Simulation summary

Crystal; Symmetry; Case; Functional; Remark; Result; lab value
C14 HfFe2; No. 194; ε_[0001] = +1.5%, uniaxial; PET-OMat-S (machine-learned potential); -; "elastic strain energy 1.728 meV atom⁻¹; uniaxial stress σ (positive in tension) 2.703 GPa"; -
Sr6CGeO2; No. 44; -; MACE-MPA-0 (machine-learned potential); without LO-TO splitting; highest optical phonon frequency at Γ 301 cm⁻¹; -
Na2LaNdO4; No. 119; ε_[110] = +1%, uniaxial; PBEsol; doubtful: the cell may not be fully relaxed; uniaxial stress σ (positive in tension) 1.110 GPa; -
HfSn2GeO8; No. 10; -; PBEsol0; -; computed VBM–CBM gap 3.6 eV; -
ordered ZnTe0.5S0.5; No. 8; -; PET-OMat-S (machine-learned potential); -; ΔE_f -0.6 eV per atom; -
L10 MnGa; P4/mmm; -; PBEsol; -; "N(E) within ~0.2 eV of E_F 0.462 states/eV per atom; mean Fermi velocity ⟨v_F⟩ 5.264 10⁵ m/s; spin polarization ratio near the Fermi energy -26.40 %; largest local magnetic moment (spin contribution) 2.374 μB"; -
FeGa2Se4; I-42m; -; PET-OMat-S (machine-learned potential); -; incompressibility 37 GPa; -
monoclinic WO3; No. 14; -; HSE06@PBE; -; computed min. direct gap 3.352 eV; smallest direct gap 3.5 eV (direct optical gap, photoelectrochemical)
Mn2AsCl; P4mm; -; rev-vdW-DF2; -; "N(E) within ~0.4 eV of E_F 0.371 states/eV per atom; largest local magnetic moment (spin contribution) 3.453 μB"; -
SiGe; P21/m; -; GW (G0W0@PBEsol); -; computed VBM–CBM gap 0.9 eV; Si0.5Ge0.5 (alloy, amorphous): optical gap 1.43 eV (film, hydrogenated a-Si,Ge:H, about 50 at.% Ge, magnetron sputtered, Tauc plot)
GeSiCSn; No. 8; (001)-plane biaxial strain: +3%, cell clamped out of plane; LDA; -; "N(E) within ~0.2 eV of E_F 0.048 states/eV per atom; elastic strain energy 22.12 meV atom⁻¹; average in-plane stress (tensile positive) 6.288 GPa"; -
Hf2ZrNbO8; No. 115; -; PBE; -; average volume per atom 11 Å³ per atom; -
InSc2AlS6; No. 146; -; MACE-MPA-0 (machine-learned potential); -; "C44 32.81 GPa; Poisson's ratio (Hill) 0.322; polycrystalline longitudinal elastic wave velocity v_l 6.005 km/s; speed of sound (shear waves, polycrystal) 3.078 km/s; Debye temperature Θ_D from the average sound velocity 374.4 K"; -
InGa2AlO6; No. 8; (001)-plane biaxial strain: +1.6%, cell clamped out of plane; PBE; -; computed VBM–CBM gap 1.5 eV; -
ordered Si0.5Sn0.5; No. 119; -; optB88-vdW; -; "N(E) within ~0.2 eV of E_F 0.447 states/eV per atom; mean Fermi velocity ⟨v_F⟩ 11.86 10⁵ m/s"; -
Hf2VN3; P-3m1; -2.4% biaxial strain in the (11-20) plane; PBEsol; -; computed VBM–CBM gap 0.0 eV; -